{"compound": "amorphous InGaZnO4 with a low mass density of 5.24 g cm⁻³", "system": "O atom (neighbours Ga at 1.91 Å (which has 3 O), Zn at 1.93 Å (4 O), Zn at 2.02 Å (3 O), Zn at 2.09 Å (4 O); 2.68 Å from the defect) at an O vacancy holding one H (charge -1; as H on metal; the missing O was bonded to 1 In, 1 Ga and 1 Zn; nearest metals In at 1.5 Å, Ga at 1.7 Å, Zn at 1.9 Å, Zn at 3.4 Å and Zn at 3.4 Å)", "method": "HSE06 ΔSCF on r2SCAN geometries", "remark": "not checked against measurements; a learned potential made the glass; metals trap two of the electrons, and in HSE06 such forms are almost never as stable as charge +1; without the cell's charged background, about 0.2 eV higher per unit of positive charge", "core-level O 1s binding-energy shift (relative to its element's mean in the defect-free film) [eV]": 0.01}
{"compound": "alpha-Al2O3", "space_group": "R-3c", "system": "Ga on Al's site next to interstitial H, charge +1, atom: O with 1 H at 1.00 Å, 3 Al at 1.91 to 2.17 Å and 1 Ga at 2.28 Å, 1.0 Å from the defect", "method": "HSE06 ΔSCF on r2SCAN geometries", "remark": "such values missed their lab check", "core-level O 1s binding-energy shift (relative to the perfect crystal) [eV]": 2.39}
{"compound": "amorphous Al2O3/amorphous InGaZn4O7 heterostructure", "system": "O atom (bonded to 2 Al at 1.84 to 1.89 Å and 1 Zn at 1.87 Å; 3.2 Å from the defect's centre; 0.3 Å into the amorphous Al2O3 from the interface) at C on O's site with added H (charge +3; 1.8 Å into the amorphous InGaZn4O7 from the interface) in a stack", "method": "PBEsol ΔSCF on HSE06 geometries", "remark": "atoms' shifts narrowly missed their lab check; one small model of the interface; includes a wider rearrangement of the stack; a lower structure may be missing; includes this model's interface dipole", "core-level O 1s binding-energy shift (relative to the mean line inside the amorphous InGaZn4O7 without the defect) [eV]": 0.50, "initial-state part of the O 1s shift (relative to the mean line inside the amorphous InGaZn4O7 without the defect) [eV]": -0.27, "final-state (screening) part of the O 1s shift (relative to the mean line inside the amorphous InGaZn4O7 without the defect) [eV]": 0.77}
{"compound": "dielectric stack of HfO2 on nitrided SiO2 on the (001) surface of silicon", "system": "O atom (bonded to 2 Hf at 1.93 to 1.94 Å with an angle of 128°; 5.1 Å into the amorphous HfO2 from the SiO2/HfO2 interface nearest the channel's upper face) in a stack", "method": "r2SCAN ΔSCF on HSE06 geometries", "remark": "atoms' shifts narrowly missed their lab check; one small model of the interface; includes this model's interface dipole", "core-level O 1s binding-energy shift (relative to the mean line inside the amorphous SiO2 on the channel's upper face) [eV]": -1.90}
{"compound": "non-crystalline In–Ga–Zn oxide with [In]:[Ga]:[Zn] = 2:1:2", "system": "random atom, defect-free", "method": "r2SCAN ΔSCF", "remark": "not checked against measurements; a learned potential made the glass", "core-level O 1s binding-energy shift (relative to its element's mean in the defect-free film, mean over the 4 sites where it's bonded to 2 Ga and 1 Zn) [eV]": 0.18, "core-level O 1s binding-energy shift (relative to its element's mean in the defect-free film, mean over the 3 sites where it's bonded to 1 Ga and 3 Zn) [eV]": 0.20, "core-level O 1s binding-energy shift (relative to its element's mean in the defect-free film, mean over the 5 sites where it's bonded to 2 In and 2 Zn) [eV]": 0.00, "core-level O 1s binding-energy shift (relative to its element's mean in the defect-free film, mean over the 4 sites where it's bonded to 3 In and 1 Zn) [eV]": -0.13, "core-level O 1s binding-energy shift (relative to its element's mean in the defect-free film, mean over the 4 sites where it's bonded to 1 In, 1 Ga and 1 Zn) [eV]": -0.14, "core-level Zn 2p binding-energy shift (relative to its element's mean in the defect-free film, mean over 8 sites) [eV]": 0.02}
{"compound": "non-crystalline In–Ga–Zn oxide with [In]:[Ga]:[Zn] = 5:1:6", "system": "O atom (neighbours Zn at 1.91 Å (which has 3 O), Zn at 1.97 Å (4 O), Zn at 2.03 Å (4 O), Zn at 2.07 Å (4 O); 2.57 Å from the defect) at an O vacancy holding one H (charge -1; as H on metal; the missing O was bonded to 1 In, 1 Ga and 2 Zn; nearest metals Zn at 2.0 Å, In at 2.1 Å, Zn at 2.3 Å, Ga at 2.4 Å and Zn at 2.9 Å)", "method": "r2SCAN ΔSCF", "remark": "not checked against measurements; a learned potential made the glass; it may ionize in a larger cell; metals trap two of the electrons, and in HSE06 such forms are almost never as stable as charge +1; without the cell's charged background, about 0.2 eV higher per unit of positive charge", "core-level O 1s binding-energy shift (relative to its element's mean in the defect-free film) [eV]": 0.55}
{"compound": "dried amorphous SiO2, with strained, exposed Si and 1.4 free OH per nm²", "system": "O atom (bonded to H and C, and to Si of the surface) of intact adsorbed BuOH, coverage 0.69 per nm²", "method": "HSE06 ΔSCF on r2SCAN+rVV10 geometries", "remark": "not checked against measurements; one small patch, and a learned potential made the glass; the surface is metastable, as it has a lower form", "core-level O 1s binding-energy shift (relative to O bonded to H and C in gaseous BuOH) [eV]": 2.41}
{"compound": "non-crystalline In–Ga–Zn oxide with [In]:[Ga]:[Zn] = 4:2:3", "system": "O atom (of a hydroxyl; neighbours In at 2.24 Å (which has 5 O), In at 2.26 Å (6 O), In at 2.32 Å (6 O); H at 0.984 Å; 0.98 Å from the defect) at interstitial H (charge -1; as a hydroxyl; nearest metals In at 2.3 Å, Zn at 2.5 Å, In at 2.6 Å, Zn at 2.8 Å and In at 2.9 Å)", "method": "r2SCAN ΔSCF", "remark": "a learned potential made the glass; metals trap two of the electrons, and in HSE06 such forms are almost never as stable as charge +1; includes a lasting rearrangement of the glass; without the cell's charged background, about 0.2 eV higher per unit of positive charge", "core-level O 1s binding-energy shift (relative to its element's mean in the defect-free film) [eV]": 1.15}
{"compound": "amorphous In-Ga-Zn oxide (In:Ga:Zn = 3:2:1)", "system": "O atom (neighbours Ga at 1.80 Å (which has 5 O), Zn at 2.03 Å (5 O), In at 2.11 Å (6 O)), defect-free, quenched sample 2", "method": "HSE06 ΔSCF on r2SCAN geometries", "remark": "not checked against measurements; a learned potential made the glass", "core-level O 1s binding-energy shift (relative to its element's mean in the defect-free film) [eV]": -0.77}
{"compound": "non-crystalline In–Ga–Zn oxide with [In]:[Ga]:[Zn] = 2:1:1", "system": "O atom (neighbours In at 2.03 Å (which has 5 O), In at 2.10 Å (6 O), In at 2.12 Å (6 O)), melt-quench model no. 6, without defects", "method": "HSE06 ΔSCF on r2SCAN geometries", "remark": "not checked against measurements; a learned potential made the glass", "core-level O 1s binding-energy shift (relative to its element's mean in the defect-free film) [eV]": -0.58}
{"compound": "Al0.25Ga0.75N(0001) with an overlayer of Al2O3", "system": "O atom (bonded to 4 Al at 1.86 to 2.25 Å; 3.2 Å into the amorphous Al2O3 from the interface at the N face (000-1) of Al0.25Ga0.75N) in a stack", "method": "PBEsol ΔSCF on HSE06 geometries", "remark": "atoms' shifts narrowly missed their lab check; one small model of the interface; the glass has partly ordered", "core-level O 1s binding-energy shift (relative to the mean line inside the amorphous Al2O3) [eV]": 0.34, "initial-state part of the O 1s shift (relative to the mean line inside the amorphous Al2O3) [eV]": 0.37, "final-state (screening) part of the O 1s shift (relative to the mean line inside the amorphous Al2O3) [eV]": -0.03}
{"compound": "non-crystalline In–Ga–Zn oxide with [In]:[Ga]:[Zn] = 5:1:3", "system": "O atom (of a hydroxyl; neighbours In at 2.21 Å (which has 6 O), In at 2.25 Å (5 O), In at 2.37 Å (6 O); H at 1.000 Å; 1.0 Å from the defect) at interstitial H (charge +1; as a hydroxyl; nearest metals Zn at 2.3 Å, In at 2.6 Å, In at 2.7 Å, In at 2.8 Å and In at 2.9 Å)", "method": "HSE06 ΔSCF on r2SCAN geometries", "remark": "a learned potential made the glass; without the cell's charged background, about 0.2 eV higher per unit of positive charge", "core-level O 1s binding-energy shift (relative to its element's mean in the defect-free film) [eV]": 0.89}
{"compound": "MgO", "system": "Mg-site Y (Y_Mg), charge +1, atom: O with 5 Mg at 2.05 to 2.16 Å and 1 Y at 2.19 Å, 2.2 Å from the defect", "method": "HSE06 ΔSCF on r2SCAN geometries", "remark": "such values missed their lab check", "core-level O 1s binding-energy shift (relative to the perfect crystal) [eV]": 0.63}
{"compound": "SiO2/Si3N4", "system": "O atom (bonded to 2 Si at 1.63 to 1.66 Å with an angle of 121°; 1.0 Å into the amorphous Si3N4 from the interface) in a stack", "method": "HSE06 ΔSCF", "remark": "atoms' shifts narrowly missed their lab check; one small model of the interface; includes this model's interface dipole", "core-level O 1s binding-energy shift (relative to the mean line inside the amorphous SiO2) [eV]": -0.60}
{"compound": "bare CoSi2(111), ending in a Si-Co-Si trilayer", "system": "O atom (in C5MoO5; bonded to C; one of 5 alike) of reacted Mo(CO)6 (split into C5MoO5 (on Co and Si) and CO (on Co)), coverage 0.91 per nm²", "method": "RPBE ΔSCF on r2SCAN+rVV10 geometries", "remark": "not checked against measurements; other products may be lower; a charge-transfer final state, so the main line may lie higher", "core-level O 1s binding-energy shift (relative to O bonded to C in gaseous hexacarbonylmolybdenum, after adding the adsorbate-free surface's work function) [eV]": -2.05}
{"compound": "Al2O3 on GaN(0001)", "system": "O atom (bonded to 2 Al at 1.69 to 1.71 Å with an angle of 98°; 2.9 Å from the defect's centre; 5.1 Å into the amorphous Al2O3 from the interface at the Ga face (0001) of GaN) at an O vacancy (charge +2; 4.8 Å into the amorphous Al2O3 from the interface at the Ga face (0001) of GaN) in a stack", "method": "r2SCAN ΔSCF on HSE06 geometries", "remark": "atoms' shifts narrowly missed their lab check; one small model of the interface; the glass has partly ordered; includes a wider rearrangement of the stack", "core-level O 1s binding-energy shift (relative to the mean line inside the amorphous Al2O3 without the defect) [eV]": -1.31}
{"compound": "GaAs(110) with an overlayer of HfO2", "system": "O atom (bonded to 4 Hf at 2.15 to 2.33 Å; 1.8 Å into the amorphous HfO2 from the interface) in a stack", "method": "r2SCAN ΔSCF on HSE06 geometries", "remark": "atoms' shifts narrowly missed their lab check; one small model of the interface", "core-level O 1s binding-energy shift (relative to the mean line inside the amorphous HfO2) [eV]": 0.04}
{"compound": "atomistic model 2 of the all-amorphous SiO2-on-InGaZnO4 stack", "system": "O atom (bonded to 2 Ga at 1.92 to 2.06 Å, 1 Zn at 1.98 Å and 1 In at 2.22 Å; 5.9 Å into the amorphous InGaZnO4 from the interface) in a stack", "method": "r2SCAN ΔSCF on HSE06 geometries", "remark": "atoms' shifts narrowly missed their lab check; one small model of the interface", "core-level O 1s binding-energy shift (relative to the mean line inside the amorphous InGaZnO4) [eV]": 0.31}
{"compound": "Ir(111), with a quarter layer of O in fcc hollows (2×2)", "system": "O atom (in C5MoO5; bonded to C; O-C 1.15 Å; one of 2 alike) of reacted Mo(CO)6 (split into C5MoO5 (on Ir and O) and CO (on Ir)), coverage 0.98 per nm²", "method": "r2SCAN ΔSCF on r2SCAN+rVV10 geometries", "remark": "not checked against measurements; other products may be lower", "core-level O 1s binding-energy shift (relative to O bonded to C in gaseous hexacarbonylmolybdenum, after adding the adsorbate-free surface's work function) [eV]": -2.28, "initial-state part of the O 1s shift (relative to O bonded to C in gaseous hexacarbonylmolybdenum, after adding the adsorbate-free surface's work function) [eV]": 0.17, "final-state (screening) part of the O 1s shift (relative to O bonded to C in gaseous hexacarbonylmolybdenum, after adding the adsorbate-free surface's work function) [eV]": -2.45}
{"compound": "non-crystalline In–Ga–Zn oxide with [In]:[Ga]:[Zn] = 1:1:2", "system": "O atom (of a hydroxyl; neighbours Zn at 1.97 Å (which has 4 O), Zn at 2.05 Å (4 O), In at 2.31 Å (5 O); H at 0.986 Å; 0.99 Å from the defect) at interstitial H (charge -1; as a hydroxyl; nearest metals Zn at 2.4 Å, Zn at 2.4 Å, Zn at 2.5 Å, Ga at 2.8 Å and In at 3.0 Å)", "method": "r2SCAN ΔSCF", "remark": "a learned potential made the glass; it may ionize in a larger cell; metals trap two of the electrons, and in HSE06 such forms are almost never as stable as charge +1; without the cell's charged background, about 0.2 eV higher per unit of positive charge", "core-level O 1s binding-energy shift (relative to its element's mean in the defect-free film) [eV]": 1.00}
{"compound": "monoclinic O2Zr", "system": "Zr-site Pd (Pd_Zr), charge 0, atom: O with 1 Pd at 1.96 Å and 2 Zr at 2.09 to 2.12 Å, 2.0 Å from the defect", "method": "HSE06 ΔSCF on r2SCAN geometries", "remark": "such values missed their lab check", "core-level O 1s binding-energy shift (relative to the same site in the perfect crystal) [eV]": 0.55, "core-level O 1s binding-energy shift (relative to the mean over O's sites in the perfect crystal) [eV]": 0.30}
{"compound": "In2O3 in the amorphous phase", "system": "O atom (neighbours In at 2.09 Å (which has 6 O), In at 2.09 Å (5 O), In at 2.23 Å (5 O); 3.59 Å from the defect) at an O vacancy (charge +2; the missing O was bonded to 3 In; nearest metals In at 2.5 Å, In at 2.9 Å, In at 3.2 Å, In at 3.6 Å and In at 3.8 Å)", "method": "HSE06 ΔSCF on r2SCAN geometries", "remark": "not checked against measurements; a learned potential made the glass; includes a lasting rearrangement of the glass; without the cell's charged background, about 0.2 eV higher per unit of positive charge", "core-level O 1s binding-energy shift (relative to its element's mean in the defect-free film) [eV]": -0.34}
{"compound": "amorphous In-Zn-O with In:Zn = 1:1", "system": "hydroxyl's O at interstitial H (charge +1)", "method": "LAK ΔSCF on r2SCAN geometries", "remark": "a learned potential made the glass; without the cell's charged background, about 0.2 eV higher per unit of positive charge; some sites aren't minima in HSE06; most sites include a lasting rearrangement of the glass", "core-level O 1s binding-energy shift (relative to its element's mean in the defect-free film, mean over 15 sites) [eV]": 1.64, "core-level O 1s binding-energy shift (relative to its element's mean in the defect-free film, lowest of 15 sites) [eV]": 0.75, "core-level O 1s binding-energy shift (relative to its element's mean in the defect-free film, highest of 15 sites) [eV]": 2.34, "core-level O 1s binding-energy shift (relative to its element's mean in the defect-free film, mean over the 5 sites where it's bonded to 2 In and 1 Zn) [eV]": 1.50, "core-level O 1s binding-energy shift (relative to its element's mean in the defect-free film, mean over the 4 sites where it's bonded to 3 In) [eV]": 1.75, "core-level O 1s binding-energy shift (relative to its element's mean in the defect-free film, mean over the 3 sites where it's bonded to 1 In and 2 Zn) [eV]": 1.93}
{"compound": "amorphous La2O3/amorphous HfO2 heterostructure", "system": "O atom (bonded to 1 Hf at 1.96 Å and 2 La at 2.42 to 2.44 Å; 1.5 Å into the amorphous La2O3 from the interface) in a stack", "method": "HSE06 ΔSCF", "remark": "atoms' shifts narrowly missed their lab check; one small model of the interface", "core-level O 1s binding-energy shift (relative to the mean line inside the amorphous La2O3) [eV]": 0.37}
{"compound": "clean Ru(0001)", "system": "O atom (bonded to Ru, and to 3 Ru of the surface) of intact adsorbed RuO4, surface coverage 0.99 nm⁻²", "method": "r2SCAN ΔSCF on r2SCAN+rVV10 geometries", "remark": "not checked against measurements; partly dissociated, with a bond stretched by over 18%; at best metastable, as a reacted form is lower", "core-level O 1s binding-energy shift (relative to O bonded to Ru in gaseous RuO4, after adding the adsorbate-free surface's work function) [eV]": -3.87, "initial-state part of the O 1s shift (relative to O bonded to Ru in gaseous RuO4, after adding the adsorbate-free surface's work function) [eV]": -0.53, "final-state (screening) part of the O 1s shift (relative to O bonded to Ru in gaseous RuO4, after adding the adsorbate-free surface's work function) [eV]": -3.34}
{"compound": "non-crystalline In–Ga–Zn oxide with [In]:[Ga]:[Zn] = 4:1:1", "system": "O atom (neighbours In at 2.06 Å (which has 5 O), In at 2.11 Å (5 O), In at 2.12 Å (5 O); 2.57 Å from the defect) at an O vacancy holding one H (charge +1; as H on metal; the missing O was bonded to 2 In and 2 Ga; nearest metals Ga at 1.8 Å, Ga at 2.0 Å, In at 2.3 Å, In at 2.4 Å and Ga at 3.4 Å)", "method": "r2SCAN ΔSCF", "remark": "not checked against measurements; a learned potential made the glass; without the cell's charged background, about 0.2 eV higher per unit of positive charge", "core-level O 1s binding-energy shift (relative to its element's mean in the defect-free film) [eV]": 0.10}
{"compound": "amorphous In-Ga-Zn oxide (In:Ga:Zn = 3:1:1)", "system": "O atom (neighbours In at 2.01 Å (which has 5 O), In at 2.07 Å (5 O), In at 2.08 Å (6 O); 2.83 Å from the defect) at an O vacancy (charge 0; the missing O was bonded to 3 In; nearest metals In at 1.7 Å, In at 1.8 Å, In at 2.2 Å, In at 3.2 Å and Ga at 3.6 Å)", "method": "HSE06 ΔSCF on r2SCAN geometries", "remark": "not checked against measurements; a learned potential made the glass", "core-level O 1s binding-energy shift (relative to its element's mean in the defect-free film) [eV]": -0.44}
{"compound": "m-HfO2(001) on a-SiO2", "system": "O atom (bonded to 2 Hf at 2.05 to 2.09 Å and 1 La at 2.25 Å; bonded to the added La; 2.0 Å into the monoclinic HfO2 from the interface) at an O vacancy with 2 La in place of 2 Hf beside it (charge 0; 0.9 Å into the monoclinic HfO2 from the interface) in a stack", "method": "HSE06 ΔSCF", "remark": "atoms' shifts narrowly missed their lab check; one small model of the interface; includes a wider rearrangement of the stack", "core-level O 1s binding-energy shift (relative to the same atom without the defect) [eV]": -0.06}
{"compound": "non-crystalline In–Ga–Zn oxide with [In]:[Ga]:[Zn] = 1:1:4", "system": "O atom (of a hydroxyl; neighbours Zn at 2.02 Å (which has 4 O), Zn at 2.09 Å (4 O), In at 2.27 Å (5 O); H at 0.982 Å; 0.98 Å from the defect) at an O vacancy holding two H (charge +2; as one H on metal and a hydroxyl; the missing O was bonded to 1 In and 3 Zn; nearest metals Zn at 1.9 Å, Zn at 2.0 Å, Zn at 2.4 Å, In at 2.6 Å and Ga at 3.1 Å)", "method": "HSE06 ΔSCF on r2SCAN geometries", "remark": "a learned potential made the glass; without the cell's charged background, about 0.2 eV higher per unit of positive charge", "core-level O 1s binding-energy shift (relative to its element's mean in the defect-free film) [eV]": 1.51}
{"compound": "OZn", "system": "defect pair of interstitial H and interstitial H (H_i–H_i), charge 0, atom: O with 4 Zn at 1.96 to 2.01 Å, 2.2 Å from the defect", "method": "HSE06 ΔSCF on r2SCAN geometries", "remark": "such values missed their lab check", "core-level O 1s binding-energy shift (relative to the perfect crystal) [eV]": -0.16}
{"compound": "amorphous HfO2/amorphous InGa3Zn2O8 heterostructure", "system": "O atom (bonded to 2 Ga at 1.80 to 1.91 Å and 1 Zn at 1.95 Å; 2.7 Å from the defect's centre; 5.6 Å into the amorphous InGa3Zn2O8 from the interface) at an O vacancy with added N (charge 0; spin moment 1 μB; 6.4 Å into the amorphous InGa3Zn2O8 from the interface) in a stack", "method": "HSE06 ΔSCF", "remark": "atoms' shifts narrowly missed their lab check; one small model of the interface; the mean of any spin-split line", "core-level O 1s binding-energy shift (relative to the same atom without the defect) [eV]": -0.03}
{"compound": "monoclinic ZrO2(010) between TiN(001) electrodes with 5.5 more O per nm²", "system": "O atom (bonded to 1 Ti at 2.01 Å and 3 Zr at 2.30 to 2.48 Å; 4.0 Å from the defect's centre; 2.1 Å into the monoclinic ZrO2(010) from the electrode's outer plane) at an O vacancy (2.0 Å into the monoclinic ZrO2(010) from the electrode's outer plane) in a stack", "method": "PBEsol ΔSCF on r2SCAN geometries", "remark": "atoms' shifts narrowly missed their lab check; one small model of the interface; includes a wider rearrangement of the stack; atoms move off their sites; the defect has rebonded away from its first site", "core-level O 1s binding-energy shift (relative to the same atom without the defect) [eV]": -0.19, "initial-state part of the O 1s shift (relative to the same atom without the defect) [eV]": -0.12, "final-state (screening) part of the O 1s shift (relative to the same atom without the defect) [eV]": -0.07}